KHCl₂ [R3̄m, rhombohedral] was studied in HSE, where its frequency of the lowest Γ-point optical mode (negative values denote imaginary frequencies) equals 27.64 cm-1.